Calculated properties

r²SCAN+rVV10 on rev-vdW-DF2 geometries predicts that an ordered monolayer of the thiol C8H18S (R-SH → RS* + ½ H2, R = octyl) on bare RuAl(110) surface (remark: not checked against measurements; r2SCAN+rVV10's magnetism here may be an artefact; a small difference, which magnifies errors) has a differential reaction energy per molecule from 3.19 to 3.99 molecules/nm² (negative = favorable) of -3.0 eV and a differential reaction energy per molecule from 3.99 to 5.32 molecules/nm² (negative = favorable) of -1.9 eV.
r²SCAN+rVV10 on rev-vdW-DF2 geometries gives an ordered monolayer of the phosphonic acid C2H7O3P (R-PO(OH)2 → RPO3H* + ½ H2, R = ethyl) on (110) face of bare tantalum (remark: not checked against measurements; a small difference, which magnifies errors) a differential reaction energy per molecule from 3.72 to 4.35 molecules/nm² (negative = favorable) of -3.2 eV and a differential reaction energy per molecule from 4.35 to 5.21 molecules/nm² (negative = favorable) of -2.9 eV.
rev-vdW-DF2 predicts that an ordered monolayer of the alcohol C4H10O (R-OH → RO* + H*, R = butyl, H* on a surface anion) on pristine (1-102) face of the α polymorph of Al2O3 (remark: not checked against measurements; a small difference, which magnifies errors; at one density or more, protons moved, so the layer isn't quite the equation's product) has a differential reaction energy per molecule from 2.74 to 4.11 molecules/nm² (negative = favorable) of -2.0 eV.
optB88-vdW on rev-vdW-DF2 geometries predicts that an ordered monolayer of the carboxylic acid C7H5F9O2 (R-COOH → RCOO* + H*, R = 1H,1H,2H,2H-perfluorohexyl, H* on a surface anion) on bare AlN(10-10) (remark: not checked against measurements; a small difference, which magnifies errors) has a differential reaction energy per molecule from 2.16 to 2.59 molecules/nm² (negative = favorable) of -4.6 eV and a differential reaction energy per molecule from 2.59 to 3.24 molecules/nm² (negative = favorable) of -5.8 eV.
optB88-vdW on rev-vdW-DF2 geometries predicts that an ordered monolayer of the phosphonic acid C11H25O4P (R-PO(OH)2 → RPO3H* + ½ H2, R = 11-hydroxyundecyl) on bare NiAl(110) surface (remark: not checked against measurements; a small difference, which magnifies errors) has a differential reaction energy per molecule from 3.46 to 4.33 molecules/nm² (negative = favorable) of -4.6 eV.
r²SCAN+rVV10 on rev-vdW-DF2 geometries predicts that an ordered monolayer of the carboxylic acid C9H18O2 (R-COOH → RCOO* + ½ H2, R = octyl) on bare Ir(111) (remark: not checked against measurements; a thicker slab probably binds a little more strongly; a small difference, which magnifies errors) has a differential reaction energy per molecule from 3.93 to 4.49 molecules/nm² (negative = favorable) of -1.5 eV and a differential reaction energy per molecule from 4.49 to 5.24 molecules/nm² (negative = favorable) of -1.4 eV.
r²SCAN+rVV10 on rev-vdW-DF2 geometries gives an ordered monolayer of the thiol C8H18S (R-SH → RS* + ½ H2, R = octyl) on bare Nb(110) (remark: not checked against measurements; a small difference, which magnifies errors) a differential reaction energy per molecule from 3.72 to 4.34 molecules/nm² (negative = favorable) of -3.7 eV and a differential reaction energy per molecule from 4.34 to 5.21 molecules/nm² (negative = favorable) of -2.3 eV.
rev-vdW-DF2 predicts that an ordered monolayer of the amine C6H7N (R-NH2 → RNH2*, R = phenyl) on (111) face of bare aluminum (remark: not checked against measurements; a thicker slab binds a little more weakly; a small difference, which magnifies errors; at one density or more, not every molecule is bonded to the surface) has a differential reaction energy per molecule from 3.63 to 4.15 molecules/nm² (negative = favorable) of -1.4 eV and a differential reaction energy per molecule from 4.15 to 4.84 molecules/nm² (negative = favorable) of -0.2 eV.
rev-vdW-DF2 gives an ordered monolayer of the carboxylic acid C11H5F17O2 (R-COOH → RCOO* + ½ H2, R = 1H,1H,2H,2H-perfluorodecyl) on (111) face of bare nickel (remark: not checked against measurements; a small difference, which magnifies errors) a differential reaction energy per molecule from 2.40 to 2.75 molecules/nm² (negative = favorable) of -1.0 eV and a differential reaction energy per molecule from 2.75 to 3.21 molecules/nm² (negative = favorable) of -2.0 eV.
r²SCAN+rVV10 on rev-vdW-DF2 geometries gives an ordered monolayer of the amine C6H7N (R-NH2 → RNH2*, R = phenyl) on bare Pt(111) (remark: not checked against measurements; a small difference, which magnifies errors; at one density or more, not every molecule is bonded to the surface) a differential reaction energy per molecule from 3.75 to 4.28 molecules/nm² (negative = favorable) of -1.0 eV and a differential reaction energy per molecule from 4.28 to 5.00 molecules/nm² (negative = favorable) of -0.3 eV.
BEEF-vdW on rev-vdW-DF2 geometries gives an ordered monolayer of the alcohol C8H18O (R-OH → RO* + ½ H2, R = octyl) on (111) face of bare rhodium (remark: not checked against measurements; a small difference, which magnifies errors) a differential reaction energy per molecule from 4.02 to 4.60 molecules/nm² (negative = favorable) of 0.4 eV and a differential reaction energy per molecule from 4.60 to 5.36 molecules/nm² (negative = favorable) of -0.2 eV.
optB88-vdW on rev-vdW-DF2 geometries gives an ordered monolayer of the carboxylic acid C12H24O3 (R-COOH → RCOO* + ½ H2, R = 11-hydroxyundecyl) on bare Ag(111) (remark: not checked against measurements; a small difference, which magnifies errors) a differential reaction energy per molecule from 3.97 to 4.63 molecules/nm² (negative = favorable) of -1.4 eV and a differential reaction energy per molecule from 4.63 to 5.56 molecules/nm² (negative = favorable) of -2.5 eV.
BEEF-vdW on rev-vdW-DF2 geometries predicts that an ordered monolayer of the amine C12H27N (R-NH2 → RNH2*, R = dodecyl) on clean rutile GeO2 (110) surface (remark: not checked against measurements; sensitive to the slab's thickness; a small difference, which magnifies errors; at one density or more, not every molecule is bonded to the surface) has a differential reaction energy per molecule from 3.74 to 4.20 molecules/nm² (negative = favorable) of -1.5 eV.
r²SCAN+rVV10 on rev-vdW-DF2 geometries predicts that an ordered monolayer of the phosphonic acid C2H7O3P (R-PO(OH)2 → RPO3H* + ½ H2, R = ethyl) on (111) face of bare gold (remark: not checked against measurements; without the herringbone reconstruction; a small difference, which magnifies errors) has a differential reaction energy per molecule from 3.43 to 3.92 molecules/nm² (negative = favorable) of -0.8 eV and a differential reaction energy per molecule from 3.92 to 4.58 molecules/nm² (negative = favorable) of -0.8 eV.
BEEF-vdW on rev-vdW-DF2 geometries gives an ordered monolayer of the aminosilane C16H21NSi (O-H* + R-SiMe2(NMe2) → O-SiMe2R* + HNMe2, R = biphenyl-4-yl) on 4H-SiC(0001), with one OH on each top Si atom (remark: not checked against measurements; on the hexagonally stacked one of this polytype's two terraces; a small difference, which magnifies errors) a differential reaction energy per molecule from 2.44 to 3.05 molecules/nm² (negative = favorable) of 0.9 eV.
r²SCAN+rVV10 on rev-vdW-DF2 geometries gives an ordered monolayer of the aminosilane C16H37NSi (O-H* + R-SiMe2(NMe2) → O-SiMe2R* + HNMe2, R = dodecyl) on Si(111), with one OH on each top Si atom (remark: not checked against measurements; a small difference, which magnifies errors; at one density or more, includes a rearrangement of the surface) a differential reaction energy per molecule from 2.61 to 3.13 molecules/nm² (negative = favorable) of 0.0 eV.
optB88-vdW on rev-vdW-DF2 geometries predicts that an ordered monolayer of the thiol C6H6S (R-SH → RS* + ½ H2, R = phenyl) on (0001) face of bare ruthenium (remark: not checked against measurements; a small difference, which magnifies errors; at one density or more, a ring has leant over, and binds through its carbons) has a differential reaction energy per molecule from 3.97 to 4.54 molecules/nm² (negative = favorable) of -2.0 eV.
rev-vdW-DF2 predicts that an ordered monolayer of the amine C12H27N (R-NH2 → RNH2*, R = dodecyl) on bare m-ZrO2(001) surface (remark: not checked against measurements; the surface may rebuild to a lower form; a small difference, which magnifies errors; at one density or more, includes a rearrangement of the surface) has a differential reaction energy per molecule from 2.48 to 3.73 molecules/nm² (negative = favorable) of -2.2 eV.
rev-vdW-DF2 gives an ordered monolayer of the amine C10H6F17N (R-NH2 → RNH2*, R = 1H,1H,2H,2H-perfluorodecyl) on bare CoSi2(111), ending in a Si-Co-Si trilayer (remark: not checked against measurements; a small difference, which magnifies errors) a differential reaction energy per molecule from 2.34 to 2.73 molecules/nm² (negative = favorable) of -1.2 eV and a differential reaction energy per molecule from 2.73 to 3.28 molecules/nm² (negative = favorable) of -0.5 eV.
rev-vdW-DF2 gives an ordered monolayer of the amine C18H39N (R-NH2 → RNH2*, R = octadecyl) on (111) face of bare palladium (remark: not checked against measurements; r2SCAN+rVV10's magnetism here may be an artefact; a small difference, which magnifies errors) a differential reaction energy per molecule from 3.81 to 4.36 molecules/nm² (negative = favorable) of -1.6 eV and a differential reaction energy per molecule from 4.36 to 5.09 molecules/nm² (negative = favorable) of -0.9 eV.
BEEF-vdW on rev-vdW-DF2 geometries gives an ordered monolayer of the alcohol C12H26O (R-OH → RO* + H*, R = dodecyl, H* on a surface anion) on bare rutile SnO2(110) (remark: not checked against measurements; sensitive to the slab's thickness; a small difference, which magnifies errors; at one density or more, protons moved, so the layer isn't quite the equation's product) a differential reaction energy per molecule from 3.11 to 4.66 molecules/nm² (negative = favorable) of -0.8 eV.
optB88-vdW on rev-vdW-DF2 geometries gives an ordered monolayer of the phosphonic acid C6H6F9O3P (R-PO(OH)2 → RPO3H* + H*, R = 1H,1H,2H,2H-perfluorohexyl, H* on a surface anion) on uncoated wurtzite-phase ZnO (10-10) (remark: not checked against measurements; a small difference, which magnifies errors) a differential reaction energy per molecule from 1.99 to 2.39 molecules/nm² (negative = favorable) of -3.8 eV and a differential reaction energy per molecule from 2.39 to 2.98 molecules/nm² (negative = favorable) of -4.5 eV.
r²SCAN+rVV10 on rev-vdW-DF2 geometries gives an ordered monolayer of the alkyne C8H6 (R-C≡CH → RCC* + ½ H2, R = phenyl) on bare TiN(100) (remark: not checked against measurements; a small difference, which magnifies errors) a differential reaction energy per molecule from 3.20 to 3.74 molecules/nm² (negative = favorable) of -0.7 eV and a differential reaction energy per molecule from 3.74 to 4.48 molecules/nm² (negative = favorable) of -0.9 eV.
optB88-vdW on rev-vdW-DF2 geometries gives an ordered monolayer of the phosphonic acid C11H23O3P (R-PO(OH)2 → RPO3H* + ½ H2, R = undec-10-enyl) on (100) face of bare copper (remark: not checked against measurements; a small difference, which magnifies errors; at one density or more, a proton has passed between the heads, so the equation gives their average form) a differential reaction energy per molecule from 4.51 to 5.26 molecules/nm² (negative = favorable) of -2.6 eV.